Computed values

[r²SCAN] NTi3 in R-3c, (01-12) facet: surface energy = 2.32 J/m²
[r2SCAN+rVV10] In4N4OZn in Cmc21, (110) facet: surface energy = 1.48 J/m²
[r2SCAN with the coupling to phonons] MoScTc7Zr3 in P3m1, spin-orbit: if heavy: Sommerfeld coefficient γ in r2SCAN, with any correction for spin-orbit coupling = 65.81 mJ/(mol K²)
[HSE] Se2Te in P-3: theoretical band gap = 0.75 eV